First-principles data

Task: estimate the r2SCAN meta-GGA result for Zn substituting for Cu (site 2 of 2) in Cu3VS2Te2 (Cmm2) (1 in 12).
Answer: lattice parameter a 7.850 Å, lattice parameter b 8.283 Å, c lattice constant 5.607 Å, average distance from the dopant site to its 6 nearest neighbors 2.652 Å and per-atom volume change ΔV/V_0 1.428 %